At the HSE06 + Boltzmann transport with a constant mean free path level, As2 Cs1 Rh2 (I4/mmm) (r2SCAN-relaxed structure) (remark: the same calculation in r2SCAN missed its lab check; so anisotropic that a polycrystal's value can lie far from the mean) shows an apparent charge-carrier density from the modulus of the mean Hall constant at 295 K of 0.685 ×10²² cm⁻³ and a Hall mobility per nm of mean free path at 295 K of 3.17 cm²/Vs.